DFT results

1. Sc5Sn3 (P63/mcm, no. 193): r2SCAN, from the optical spectrum free-carrier plasma energy 1.67 eV
2. MnPt2 (I41/amd, no. 141): r2SCAN, from the optical spectrum free-carrier plasma energy 3.29 eV
3. CaZrMn4Si4 (P4/mmm, no. 123): DFT (r2SCAN) volume 15 Å³ per atom
4. Zn2Sn2SbAs3 (C2, no. 5): r2SCAN+rVV10 formation enthalpy -0.2 eV atom⁻¹